DFT results

Rh deposition on a Rh(111) substrate by thermal ALD with sequential exposures to Rh(C5H5)(1,3-C4H6) and CH3CH2OH (doses: 10 Pa for 2 s then 100 Pa for 10 s, with 5 s purges) was studied in a mean-field microkinetic model on RPBE//rev-vdW-DF2 (worse than guessing on published processes) (remark: this model missed its lab check; the precursor already loosens a ligand as it lands; the model has no sink for the precursor's carbon, so any that stays limits growth; no growth of Rh, with solid C favoured; that may be false, as this functional puts deposition too far uphill), where its net Rh GPC at 100 °C equals 0.00 atoms/nm², its net Rh GPC at 200 °C equals 0.00 atoms/nm², its net Rh GPC at 300 °C equals 0.00 atoms/nm² and its net Rh GPC at 400 °C equals 0.00 atoms/nm².